Computed values

Calculations on gold replacing tin in Cu3Au-type Pt₃Sn (1 of 8 replaced) with r2SCAN+SOC yield a substitution energy of 1.6 eV.

Calculations on Cr substituting for Mn in TiVWMn (F-43m) (1 in 8) with AM05 (remark: doubtful: it includes the strain energy of another functional's geometry) yield a substitution energy of 0.5 eV.